{"compound": "hydroxylated anatase TiO2(001) slab with 4.7 terminally bound OH per nm² of surface", "system": "C atom (in C4H9O; bonded to 3 H and C; one of 3 alike) of the adsorbed product of the step OH* + tBuOH → OtBu* + H2O, θ = 0.78 nm⁻²", "method": "PBEsol ΔSCF on r2SCAN+rVV10 geometries", "remark": "not checked against measurements; the real surface's full reconstruction is left out; the product may have lower forms", "core-level C 1s binding-energy shift (relative to C bonded to 3 H and C in gaseous tBuOH) [eV]": -0.67}
{"compound": "Ir(111) slab with a p(2×2) array of O adatoms in threefold fcc positions (¼ monolayer)", "system": "C atom (bonded to 3 C, and to O of the surface) of intact adsorbed (1,3-cyclohexadiene)(methylcyclopentadienyl)iridium, θ = 0.98 nm⁻²", "method": "PBEsol ΔSCF on r2SCAN+rVV10 geometries", "remark": "not checked against measurements; partly dissociated, with a bond stretched by over 18%; a bond of the surface opens", "core-level C 1s binding-energy shift (relative to C bonded to 3 C and Ir in gaseous Ir(MeCp)(chd), after adding the adsorbate-free surface's work function) [eV]": 0.70}